Simulation summary

monoclinic HgAg2SiSe3Te (Cm, #8), (010) face, film 16.7 angstroms in thickness by vdW-DF2 → calculated band gap 0.69 eV
cubic UKCsBr6 (F-43m, #216) by r2SCAN → energy of formation -1.94 eV per atom
monoclinic Si5CGe4 (Cm, #8), Al_Si (site 4 of 5), on 1 of 20 sublattice sites by PBEsol → density of states within about 0.4 eV of the Fermi level 0.115 states/eV per atom
tetragonal MoNbO5 (P4/nmm, #129), F_O (next to 1 Nb), on 1 of 20 sublattice sites by HSEsol → density of states within about 0.4 eV of the Fermi level 0.273 states/eV per atom
tetragonal Ni3PtCoFe3 (P4mm, #99), Cu_Ni (next to 4 Fe, 4 Ni and 4 Pt), on 1 of 12 sublattice sites by PBEsol → density of states within about 0.4 eV of the Fermi level 0.962 states/eV per atom, spin polarisation near the Fermi level -30.64 %, net spin moment of the cell 46.1 μB, largest spin moment on one atom 2.688 μB
rhombohedral Co8FeHf3 (R3m, #160), neutral Co_Hf (next to 12 Co, 1 Fe and 3 Hf), 36 atoms per supercell by TM → density of states within about 0.4 eV of the Fermi level 1.103 states/eV per atom, spin polarisation near the Fermi level -48.38 %, net spin moment of the cell 36.56 μB, largest spin moment on one atom 2.788 μB
trigonal FeHf6Te2 (P31m, #157), Cl_Te, on 1 of 6 sublattice sites by LAK (remark: doubtful: it includes the strain energy of another functional's geometry) → substitution energy 1.47 eV
Cd2Hg3ZnSe6 (P3m1), neutral Hg vacancy (site 2 of 3), 36-atom cell, from the pure elements by r²SCAN+D3(BJ) → defect formation energy 2.15 eV
Hf2TaGe2 (P4/mbm), neutral Ta vacancy, 30-atom cell, from the pure elements by r2SCAN → defect formation energy 2.62 eV
monoclinic Y25Sb5Se18Cl2 (C2, #5), near pair by r2SCAN → density of states within about 0.4 eV of the Fermi level 0.480 states/eV per atom
tetragonal Al5CoSc (P4/mmm, #123), Au_Co, on 1 of 4 sublattice sites by optB88-vdW → density of states within about 0.4 eV of the Fermi level 0.324 states/eV per atom
Au3In4Bi3 (P3m1), Zn substituting for Au (next to 3 Au and 4 In), 1 in 9 by HSE06 → substitution energy 0.17 eV